Simulation summary

PBE0 predicts that YSc$_2$InN$_4$ (space group P4mm, tetragonal) (+2.25% (001) biaxial strain) has a computed band gap of 2.2 eV.
DSH predicts that CaAgSI (space group R-3m) has a computed band gap of 3.5 eV.
HSE gives Ru$_2$NiAl$_3$ (space group P$\bar{3}$m1, trigonal) (at p = 5 GPa) a computed band gap of 0.0 eV.
rev-vdW-DF2 gives HfRhCuSi2 (space group I-4m2) a computed band gap of 0.0 eV.
GGA-PBEsol gives Mo$_3$Al$_2$GaSb$_3$ (space group Fmm2, orthorhombic) a computed band gap of 0.0 eV.
HSE predicts that LaYRhCu (space group Amm2, orthorhombic) has a computed band gap of 0.0 eV.
optB88-vdW gives LaAuSe$_2$ (space group Pnnm, orthorhombic) (-1.5% (010) biaxial strain) a computed band gap of 1.5 eV.
HSE gives Sr$_2$AuAs (space group Fm$\bar{3}$m, cubic) (keeping the Ca$_2$AuAs lattice) a computed band gap of 0.7 eV.